{"compound": "amorphous oxide of Ga and Zn in the atomic ratio 1:2", "system": "Zn atom (bonded to 4 O at 1.93 to 2.04 Å) (the higher in coupling of 2 such), quenched structure 4, no defects", "method": "DFT-r2SCAN", "remark": "such values missed their lab check; a learned potential made the glass", "⁶⁷Zn quadrupolar coupling constant C_Q [MHz]": 16.1, "η (EFG)": 0.77}